Q: What does DFT-r2SCAN give for the (100) surface of LuHf3Pt4Sn4 [P-43m]?
A: The surface energy is 1.73 J m⁻².

Task: estimate the DFT-r2SCAN result for rhombohedral BePtO<sub>3</sub>(01-18) [No. 167].
Answer: surface energy 1.88 J m⁻²

Q: What does DFT-PBEsol give for cubic Y<sub>2</sub>NiRh(111) [No. 225] (nonmagnetic calculation)?
A: The surface energy is 1.36 J m⁻².

Task: estimate the DFT-r2SCAN result for triclinic Ga<sub>11</sub>O<sub>15</sub>N(001) [No. 1].
Answer: surface energy 1.26 J m⁻²

Task: estimate the r2SCAN+D4 result for monoclinic TiV<sub>6</sub>O<sub>17</sub>(20-1) [No. 12].
Answer: surface energy 0.20 J m⁻²

Q: What does DFT-r2SCAN give for hexagonal Laves phase Mg<sub>2</sub>Ir<sub>3</sub>Si(10-11)?
A: The surface energy is 1.73 J m⁻².

Q: What does DFT-r2SCAN give for orthorhombic ScPtBe(021) [No. 63]?
A: The surface energy is 1.64 J m⁻².

Task: estimate the DFT-r2SCAN result for tetragonal Zr<sub>6</sub>ReOs<sub>2</sub>(001) [No. 139].
Answer: surface energy 1.37 J m⁻²

Q: What does DFT-r2SCAN give for the (001) surface of Pd5Ag3Au4 [P-4m2]?
A: The surface energy is 1.34 J m⁻².

Task: estimate the DFT-r2SCAN result for monoclinic Y<sub>4</sub>Si<sub>3</sub>H<sub>4</sub>Br<sub>4</sub>F<sub>10</sub>(11-3) [No. 12] (remark: perhaps lowered by a distortion).
Answer: surface energy 0.27 J m⁻²

Q: What does r2SCAN+rVV10 give for monoclinic Cs<sub>2</sub>S<sub>2</sub>O<sub>5</sub>(001) [No. 11]?
A: The surface energy is 0.18 J m⁻².

Task: estimate the DFT-r2SCAN result for monoclinic HgCd<sub>3</sub>Sb<sub>3</sub>As<sub>2</sub>P<sub>3</sub>(10-1) [No. 4].
Answer: surface energy 0.42 J m⁻²

Task: estimate the r2SCAN+rVV10 result for the (10-10) surface of Cd5P2I4 [P31m] (remark: perhaps lowered by a distortion).
Answer: surface energy 0.35 J m⁻²

Task: estimate the DFT-PBEsol result for the (110) surface of YOsSi3 [I4mm].
Answer: surface energy 1.78 J m⁻²

Task: estimate the DFT-r2SCAN result for monoclinic Cs<sub>4</sub>Hg<sub>3</sub>ZnIn<sub>2</sub>Al<sub>2</sub>Te<sub>12</sub>(111) [No. 15].
Answer: surface energy 0.26 J m⁻²

Task: estimate the DFT-r2SCAN result for tetragonal Ta<sub>2</sub>Ru<sub>4</sub>ZnSn(112) [No. 123].
Answer: surface energy 2.46 J m⁻²

Task: estimate the DFT-r2SCAN result for tetragonal Cd<sub>4</sub>N<sub>2</sub>Se(101) [No. 82].
Answer: surface energy 0.42 J m⁻²

Q: What does r2SCAN+rVV10 give for the (015) surface of CsAu2 [Immm]?
A: The surface energy is 0.43 J m⁻².

Q: What does DFT-r2SCAN give for triclinic Ga<sub>3</sub>Si<sub>6</sub>P<sub>3</sub>N<sub>16</sub>(110) [No. 1] (remark: may be polar)?
A: The surface energy is 2.16 J m⁻².

Q: What does DFT-PBEsol give for cubic Li<sub>3</sub>Co<sub>4</sub>Si<sub>8</sub>(111) [No. 221] (nonmagnetic calculation)?
A: The surface energy is 0.98 J m⁻².

Q: What does r2SCAN+D4 give for orthorhombic GeTe(100) [No. 62]?
A: The surface energy is 0.19 J m⁻².

Q: What does DFT-r2SCAN give for trigonal Mn<sub>3</sub>Ni<sub>2</sub>Cu(10-12) [No. 164]?
A: The surface energy is 1.78 J m⁻².

Task: estimate the DFT-r2SCAN result for hexagonal SrAg<sub>4</sub>Au(20-21) [No. 187].
Answer: surface energy 0.85 J m⁻²

Task: estimate the r2SCAN+rVV10 result for monoclinic Ca<sub>2</sub>AlGeO<sub>6</sub>(001) [No. 14].
Answer: surface energy 1.05 J m⁻²